First-principles data

| Compound | Symmetry | Case | Functional | Result |
|---|---|---|---|---|
| GaCoMo | F-43m | W substituting for Mo, substitution level 1/8 | TPSSh | calculated widest gap near the Fermi level 0.316 eV; calculated gap between filled and empty levels 0.316 eV |
| Fe4Nb5Si4 | I4/m | neutral Fe antisite on the Nb site (12-fold site), 26 atoms/cell | r2SCAN+rVV10 | density of states within about 0.4 eV of the Fermi level 0.584 states/eV per atom; spin polarisation near the Fermi level -8.32 %; net spin moment of the cell 21.61 μB; largest spin moment on one atom 2.573 μB |
| InRh5Ta4 | P4/mmm | - | PBEsol | bulk modulus 237 GPa |
| IrLi4O5 | I4/m | (110)-oriented surface, d_slab = 9.4 Å | r2SCAN-L | density of states within about 0.2 eV of the Fermi level 0.580 states/eV per atom |